Simulation summary

At the VASP (PBE+U) level, Hg–O in Ga30In6N36 shows a hole capture barrier ΔE_b of 0.00633 eV, a PL energy of 1.98 eV and a C_n,rad of 1.63 10⁻¹³ cm³/s. According to HSE06 configuration-coordinate curves (equal parabolas), with PBE+U band edges corrected to HSE06, Be-doped GaN has a hole capture barrier ΔE_b of 0.0142 eV.